First-principles data

r2SCAN ΔSCF on r2SCAN+rVV10 geometries predicts that a Ni atom (bonded to 4 C, and to Si and 2 Ni of the surface) of intact adsorbed Ni(CO)4 on bare NiSi(010), in the setting Pnma, whose b is the shortest axis (coverage 0.89 per nm²) (remark: its lab check passed, but had no case like this; the thin slab distorts; the surface is metastable, as it has a lower form; partly dissociated, with a bond stretched by over 18%; at best metastable, as a reacted form is lower; less sure for a transition metal in a compound) has a core-level Ni 2p3/2 binding-energy shift (relative to the substrate's own line) of 0.32 eV, an initial-state part of the Ni 2p3/2 shift (relative to the substrate's own line) of 0.27 eV and a final-state (screening) part of the Ni 2p3/2 shift (relative to the substrate's own line) of 0.05 eV.